Computed values

[r2SCAN+rVV10] perovskite FeO3Sr, K substitutional on Sr (K_Sr), substitution level 1/8 (remark: doubtful): net spin magnetic moment per cell = 30.58 Bohr magnetons
[PBEsol] KF (Pm-3m), S substituting for F, 1 in 16: net spin magnetic moment per cell = 0.999 Bohr magnetons, max. atomic spin moment m_s = 0.481 Bohr magnetons
[LDA+U] CuO8P2Zn2 (#2), Ga substitutional on Zn (Ga_Zn), substitution level 1/4: net spin magnetic moment per cell = 1 Bohr magnetons, max. atomic spin moment m_s = 0.407 Bohr magnetons
[r2SCAN+rVV10] NaCuMnSe2 (Cm), Pb substituting for Cu, 1 in 6: net spin magnetic moment per cell = 1 Bohr magnetons, max. atomic spin moment m_s = 4.337 Bohr magnetons
[PBEsol] FeGe2 (#136), neutral C at an interstitial site (C_i), calculated in a cell of 24 atoms (remark: doubtful: the moment doesn't fit the electron count, so bands are partly filled on this k-mesh): net spin magnetic moment per cell = 0.773 Bohr magnetons, max. atomic spin moment m_s = 0.293 Bohr magnetons
[LDA] CoIrO8Rh2 (#65), neutral vacant Rh site (Va_Rh), calculated in a cell of 24 atoms (remark: doubtful): net spin magnetic moment per cell = 1.425 Bohr magnetons
[PBEsol] HfS3TeZr (#10), Sb substitutional on Hf (Sb_Hf) (4-fold site), substitution level 1/4 (remark: doubtful): net spin magnetic moment per cell = 0.000 Bohr magnetons, max. atomic spin moment m_s = 0.000 Bohr magnetons
[PBEsol] CoO4P (#62), Ni substitutional on Co (Ni_Co), dopant: Ni, 12.5% (remark: not the ground state; doubtful: the cell isn't fully relaxed): net spin magnetic moment per cell = 26.71 Bohr magnetons, max. atomic spin moment m_s = 2.861 Bohr magnetons
[r2SCAN] monoclinic O4WZn, Lu substitutional on W (Lu_W), substitution level 1/4: net spin magnetic moment per cell = 3 Bohr magnetons, max. atomic spin moment m_s = 0.763 Bohr magnetons
[TASK] AlAs8Ga7 (#146), Si substitutional on Ga (Si_Ga) (site 3 of 3), substitution level 1/14: net spin magnetic moment per cell = 0.926 Bohr magnetons, max. atomic spin moment m_s = 0.091 Bohr magnetons
[WC] CaO3Si-walstromite, Bi substitutional on Si (Bi_Si) (site 1 of 3), substitution level 1/6: net spin magnetic moment per cell = 1 Bohr magnetons, max. atomic spin moment m_s = 0.273 Bohr magnetons
[PBEsol] CoAl2S4 (I41/amd), P substituting for S, 1 in 16 (remark: not the ground state; doubtful: it relaxed to a cell whose proportions differ from the given one's by over 8%): net spin magnetic moment per cell = 10.89 Bohr magnetons, max. atomic spin moment m_s = 2.098 Bohr magnetons
[r2SCAN+D3(BJ)-ATM] FInO3Se (#11), H substitutional on O (H_O) (2-fold site), substitution level 1/12: net spin magnetic moment per cell = 1 Bohr magnetons, max. atomic spin moment m_s = 0.196 Bohr magnetons
[PBEsol] Br3CuRb2 (#62), neutral native Cu interstitial (Cu_i), calculated in a cell of 48 atoms (remark: doubtful: the moment doesn't fit the electron count, so bands are partly filled on this k-mesh): net spin magnetic moment per cell = 0.607 Bohr magnetons, max. atomic spin moment m_s = 0.113 Bohr magnetons
[MS-PBEl] O2Sr (#63), Ce substitutional on Sr (Ce_Sr), substitution level 1/12: net spin magnetic moment per cell = 2 Bohr magnetons, max. atomic spin moment m_s = 0.561 Bohr magnetons
[r2SCAN] CuKSe (#194), neutral native K interstitial (K_i), calculated in a cell of 24 atoms (remark: doubtful): net spin magnetic moment per cell = 0.099 Bohr magnetons, max. atomic spin moment m_s = 0.005 Bohr magnetons
[PBEsol+SOC] rocksalt CdS (#225), W substitutional on Cd (W_Cd), substitution level 1/16 (remark: doubtful: the moment doesn't fit the electron count, so bands are partly filled on this k-mesh): net spin magnetic moment per cell = 3.294 Bohr magnetons, max. atomic spin moment m_s = 1.905 Bohr magnetons, maximum absolute local orbital moment = 0.186 Bohr magnetons
[r2SCAN+D3(BJ)] AgC₄N₃ (Ima2), Be-for-Ag substitution, 1/4 substitution: net spin magnetic moment per cell = 1 Bohr magnetons, max. atomic spin moment m_s = 0.073 Bohr magnetons
[TM] F6ReZn (#148), O substitutional on F (O_F), dopant: O, 16.7%: net spin magnetic moment per cell = 2 Bohr magnetons, max. atomic spin moment m_s = 1.582 Bohr magnetons
[vdW-DF2] CrFe3V4 (#123), neutral vacant Cr site (Va_Cr), calculated in a cell of 32 atoms (remark: doubtful): net spin magnetic moment per cell = 7.692 Bohr magnetons
[HSE06] CdMgS8Zn6 (#111), Bi substitutional on Zn (Bi_Zn) (site 1 of 3), substitution level 1/12: net spin magnetic moment per cell = 1 Bohr magnetons, max. atomic spin moment m_s = 0.285 Bohr magnetons
[r2SCAN] alpha′-AlH3, Zn substitutional on Al (Zn_Al) (site 1 of 2), substitution level 1/18: net spin magnetic moment per cell = 1 Bohr magnetons, max. atomic spin moment m_s = 0.117 Bohr magnetons
[AM05] zincblende AlSb, Ge substitutional on Al (Ge_Al), substitution level 1/27 (remark: doubtful): net spin magnetic moment per cell = 0.249 Bohr magnetons, max. atomic spin moment m_s = 0.029 Bohr magnetons
[HSE06] TeZn (#216), Pt substitutional on Zn (Pt_Zn), substitution level 1/16 (remark: doubtful): net spin magnetic moment per cell = 0.250 Bohr magnetons, max. atomic spin moment m_s = 0.081 Bohr magnetons